| crystal | case | method | remark | midgap formation energy [eV] | equilibrium charge state for a mid-gap Fermi level [e] | E_form at the VBM (q = +2) [eV] | E_form at the VBM (q = +1) [eV] |
|---|---|---|---|---|---|---|---|
| cadmoselite (cadmium selenide) | point defect Zr(Cd), Δμi = 0 for all elements, relative to the elemental phases | HSE06 | a hybrid suits this metal reservoir poorly; not checked against measurements | -1.49 | 2 | -3.07 | -1.62 |